At the PBEsol on rescaled r2SCAN geometries level, O hopping between interstitial positions in cubic vanadium monocarbide in Fm-3m (stable configuration: substitutional O on the C sublattice plus the ejected C atom) (remark: not checked against measurements; run without spin, though r2SCAN would give the crystal moments; a lower path may have been missed) shows a migration barrier for diffusion in three dimensions (without zero-point energy) of 3.83 eV and a migration barrier for diffusion in three dimensions (with zero-point energy from r2SCAN) of 3.83 eV.
According to PBEsol ΔSCF on r2SCAN+rVV10 geometries, a C atom (in C7H11NZr; bonded to 3 H and N; one of 2 alike) of the adsorbed product of the step O-H* + O-Zr(C5H5)(NMe2)2* → (O)2Zr(C5H5)(NMe2)* + HNMe2 (earlier: ZrCp(NMe2)3 binds at O-H and loses NMe2 as HNMe2) on OH-terminated m-HfO2(-111) (terminal OH: 2.3 nm⁻², bridging OH: 2.3 nm⁻²) (surface coverage 0.76 nm⁻²) (remark: not checked against measurements; the product may have lower forms) has a core-level C 1s binding-energy shift (relative to C bonded to 3 H and N in gaseous ZrCp(NMe2)3) of -0.51 eV.
At the rev-vdW-DF2 level, Ir_3 on fully CH3-terminated Si(111) (one CH3 on each top Si atom) (putative global minimum, unreacted with the surface) (remark: the same calculation in r2SCAN+rVV10 missed its lab check; may include a change of the surface itself; an atom lies within the surface; includes the cost of raising sunken adatoms to the surface; rests on an intact structure that is metastable against reacting with the surface) shows a binding energy per atom against isolated adatoms (positive if bound) of -2.29 eV.
At the r2SCAN meta-GGA level, a freestanding [100]-oriented nanowire, 1.95 nm in diameter, of cubic molybdenum in Im-3m (60-atom repeat unit, axial transport at 300 K) (remark: not checked against measurements) shows a ballistic conductance of 30.1 G₀, a ballistic conductance per cross-sectional area of 0.780 ×10¹⁵ S/m², a ratio to the bulk's ballistic conductance per area of 0.634 and a ratio to the bulk's conductivity (at the same constant relaxation time) of 0.368.